Simulation summary

compound & space group & case & method & remark & result \\
\hline
BNbO4 & I41/amd & - & PBE & - & directional harmonic mean hole mass ⟨1/m$_h$*⟩⁻¹ 1.895 m₀ \\
ordered Mg$_{0.75}$Zn$_{0.25}$O & P-43m & - & LDA & - & G$_{Hill}$ 45.41 GPa; Young's modulus (Voigt–Reuss–Hill average) 122.8 GPa; formation energy referenced to the F-43m phases of ZnO and MgO -10.21 meV atom⁻¹ \\
cesium dichloroiodate (CsICl$_2$) & R-3m & neutral chlorine vacancy, vs. pure elements, 32 atoms/cell & PBE+D4 & doubtful: it includes the strain energy of another functional's geometry & E$_f$ 1.75 eV \\
Zn$_2$Al$_3$ & Immm & (001) face, 7.1 Å thick & optB88-vdW & doubtful: it includes the strain energy of another functional's geometry & surface formation energy 0.85 J m-2 \\